Within r2SCAN+rVV10, the etch step *NH + HBr(g) → Br (held as an anion, near the surface but with no covalent bond to it) + *NH-H (HBr splitting its H-Br bond) on GaN(10-10) facet whose top Ga atoms each carry one NH2 and whose top N atoms each carry one H (0.99 nm² cell) (remark: the saddle covers only a later part of the step; the saddle may be that of another motion) is found to have a Δμz per cell (TS − initial surface, z pointing out of the surface) of -0.69 e Å.

Within r2SCAN+rVV10, the etch step (*Ge)2(*GeBr)GeBr + H2O(g) + H2O(g) → (*Ge)2(*GeBr)Ge(OH) + HBr(g) + H2O(g) (H2O replacing Br, with a second H2O as the proton's relay) on Ge(100)-(2×1), with one Br on each dimer atom (1.28 nm² cell) is found to have a dipole moment change Δμz per cell (z pointing out of the surface, after minus before the step, any volatile product removed) of 0.06 e Å.

Within r2SCAN+rVV10, the reaction CH3(g) + H* → CH4(g) (abstraction by a radical) at a surface N atom on AlN (000-1) surface, H-covered (H on three top atoms in four, 1.00 nm² cell) is found to have a change in the supercell dipole moment along the outward surface normal from the pre-reaction surface to the TS of -0.01 e Å and a change in slab dipole per cell along the outward normal from before to after the step, once any volatile product has left of -0.10 e Å.

The etch step (*Ge)2(*SiCl)GeCl → the surface without it + GeCl2(g) (GeCl2 leaving, with its neighbour's Cl; once the site has reacted with 1 Cl2) on bare Si0.5Ge0.5(100), with buckled dimers (p(2×2)) (1.22 nm² cell) was studied in r2SCAN+rVV10 (remark: one random arrangement of the alloy; the saddle covers only part of the step; the saddle may be that of another motion), where its Δμz per cell (TS − initial surface, z pointing out of the surface) equals 0.22 e Å, its Hirshfeld partial charge on the reacting silicon in the transition state equals 0.13 e and its Hirshfeld partial charge on the reacting chlorine in the transition state equals -0.08 e.

The reaction O-Ti(C5H5)(NMe2)2* + NH3 → O-Ti(C5H5)(NH2)(NMe2)* + HNMe2 (co-reactant's ligand exchange; following O-H* + TiCp(NMe2)3 → O-Ti(C5H5)(NMe2)2* + HNMe2; the grafted Ti is bonded to one O of the surface) on α-cristobalite SiO2(101) with 4.9 single silanols per nm² (1.63 nm² cell) was studied in r2SCAN+rVV10, where its change in slab dipole per cell along the outward normal from before to after the step, once any volatile product has left equals 0.26 e Å.

Within r2SCAN+rVV10, the etch step (*N)2(*NH)SiCl + HF(g) + H2O(g) → (*N)2SiClF + *NH2 + H2O(g) (HF breaking the Si-N back bond (to *NH), with H2O as the proton's relay) on β-Si3N4(0001) with 6.0 Cl and 6.0 NH per nm² (1.50 nm² cell) (remark: the path runs on past a lower adduct) is found to have a dipole moment change Δμz per cell (z pointing out of the surface, after minus before the step, any volatile product removed) of -0.11 e Å.

Within r2SCAN+rVV10, the etch step (*Si)2(*SiH)SnH + H(g) → (*Si)(*SiH)SnH2 + *Si• (H• breaking the Sn-Si back bond, from the Sn side; Sn in place of the reacting Si atom) on H-terminated Si(100)-(2×1) (one H per dimer atom) (1.18 nm² cell) is found to have an outward supercell dipole with surface-bound products minus that of the starting surface of -0.06 e Å.

Within r2SCAN+rVV10, the reaction O-H* + SiMe(OMe)3 → O-SiMe(OMe)2* + MeOH (first ligand exchange) on hydroxylated α-Al2O3(0001) (15.3 bridging OH nm⁻²) (1.37 nm² cell) is found to have a change in slab dipole per cell along the outward normal from before to after the step, once any volatile product has left of 0.13 e Å.

Within r2SCAN+rVV10, the reaction O-SiH(NMe2)2* + H2O → O-SiH(NMe2)(OH)* + HNMe2 (co-reactant's ligand exchange; following O-H* + SiH(NMe2)3 → O-SiH(NMe2)2* + HNMe2; the grafted Si is bonded to one O of the surface) on a-InGaZnO4 (6.9 OH/nm²) (1.16 nm² cell) (remark: one patch of a glass that a learned potential made) is found to have a change in slab dipole per cell along the outward normal from before to after the step, once any volatile product has left of -0.04 e Å.

The reaction As4(g) → As4* (adsorption of a growth species) on bare GaP(110) (1.25 nm² cell) was studied in r2SCAN+rVV10, where its change in the cell's outward dipole (with the molecule adsorbed, from the slab before adsorption) equals 0.28 e Å.

Within r2SCAN+rVV10, the etch step *YF2 + HCl(g) → *YF2-Cl + H (on 1 O) (HCl splitting its H-Cl bond) on fluorinated bixbyite Y2O3(111), with 9.3 F per nm² (at a site with one Y that starts bonded to O at 2.20, O at 2.22, O at 2.28, O at 2.33, F at 2.29 and F at 2.38 Å, 1.94 nm² cell) (remark: the surface has many forms, and lower ones may exist) is found to have an outward supercell dipole with surface-bound products minus that of the starting surface of -0.60 e Å.

The reaction O-Zr(NMe2)3* + O → O-Zr(NMe2)2(NMeCH2)* + OH (hydrogen abstraction by a radical; following O-H* + Zr(NMe2)4 → O-Zr(NMe2)3* + HNMe2; the grafted Zr is bonded to two O of the surface) on monoclinic ZrO2(-111) bearing 4.5 bridging OH per nm² (hydroxylated) (1.33 nm² cell) was studied in r2SCAN+rVV10, where its change in slab dipole per cell along the outward normal from before to after the step, once any volatile product has left equals -0.06 e Å.

Within r2SCAN+rVV10, the etch step (*N)(*O)2Si(NH2) + HCl(g) → (*O)2SiCl(NH2) + *NH (HCl breaking the Si-N back bond) on amorphous Si2N2O surface with 1.7 NH2/nm², 3.4 OH/nm² and 3.4 NH/nm² (at the Si that starts bonded to O at 1.63, O at 1.64, N at 1.71 and N at 1.72 Å, whose 1.72 Å bond breaks, 1.18 nm² cell) (remark: its edge-sharing tetrahedra may be unusually reactive; one patch of a glass that a learned potential made; one site of one small amorphous model; the surface is metastable, as it has a lower form) is found to have an outward supercell dipole with surface-bound products minus that of the starting surface of -0.03 e Å.

The etch step *GaF + HF(g) → *GaF-F + H (on 1 O), where F is shared with Ga (HF splitting its H-F bond; once the site has reacted with 1 HF) on clean β-Ga2O3(010) surface (1.37 nm² cell) was studied in r2SCAN+rVV10 (remark: a surface atom is also pulled from its site; the surface is metastable, as it has a lower form), where its outward supercell dipole with surface-bound products minus that of the starting surface equals 0.18 e Å.